Crystal  Space group  Case  Functional  Remark  Highest Γ-point phonon frequency [cm⁻¹]
HfZrO4 (HZO)  P-4m2  +3% biaxial strain in the (001) plane  PBE  without LO-TO splitting  608
rutile-type vanadium(II) fluoride  -  +1% biaxial strain in the (001) plane  PW91  without LO-TO splitting  443